SevenNet-l3i5+D3(BJ) (machine-learned potential) gives Rb3Ag2I5 (Immm) (remark: without LO-TO splitting) a maximum zone-center phonon frequency (no LO-TO splitting) of 123 cm^-1.